Crystal  Space group  Method  Result
Sc2SnZr  P4/mmm, #123  r2SCAN meta-GGA  plasma frequency 3.55 eV; rms Fermi velocity 3.66 ×10⁵ m/s; resistivity times mean free path 14.9 ×10⁻¹⁶ Ω m²; lowest plasma frequency 3.40 eV; highest plasma frequency 3.63 eV; resistivity times mean free path along best axis 14.1 ×10⁻¹⁶ Ω m²
As4Ir3La2Rh  P-4m2, #115  r2SCAN meta-GGA  states at Fermi level with spin-orbit coupling 0.55 per eV per atom
CsLi3S5Y2  Cmcm, #63  r2SCAN meta-GGA  mean electron effective mass 0.80 electron masses
Cs4Pa3S12U  Im-3m, #229  r2SCAN+rVV10  sizes of spin moments (with spin-orbit coupling, U) 1.08 μB
Al4Ca3Ga4  Immm, #71  r2SCAN meta-GGA  formation energy -0.39 eV per atom
TlBiVI6  P312  r2SCAN+U+rVV10  volume 41.4 Å³ per atom
Ca2Ni4P3Zn  P-4m2, #115  r2SCAN meta-GGA  field gradient Vzz (Ca) 0.90 ×10²¹ V/m²; field gradient's asymmetry (Ca) 0.69; quadrupole coupling size (Ca) 0.886 MHz; highest NQR line (Ca) 0.180 MHz; field gradient Vzz (Zn) 0.17 ×10²¹ V/m²; field gradient's asymmetry (Zn) 0.00
CaGa4Pd2Rh  R-3m, #166  r2SCAN meta-GGA  permittivity at 633 nm (ε1) -3.2; permittivity at 633 nm (ε2) 12
ClLaPo  P4/nmm, #129  r2SCAN+rVV10 shifted to the HSE06 gap  refractive index at 589 nm (across c) 3.55; refractive index at 589 nm (along c) 3.22
CuNi2Sc3Zn3  P-62m, #189  r2SCAN meta-GGA  absorption of a small sphere in water (400 to 700 nm) 17 μm²/μm³; absorption of a small sphere in water (700 to 1350 nm) 6.0 μm²/μm³
AgCa2P  P2_1/m, #11  HSE06 hybrid DFT  calculated band gap 0.39 eV
AgInMgSn  Cm, #8  r2SCAN meta-GGA  states at the Fermi level per eV per atom of its element (Ag 4d) 0.047; states at the Fermi level per eV per atom of its element (In 5s) 0.098; states at the Fermi level per eV per atom of its element (In 5p) 0.43; states at the Fermi level per eV per atom of its element (Sn 5s) 0.071; states at the Fermi level per eV per atom of its element (Sn 5p) 0.33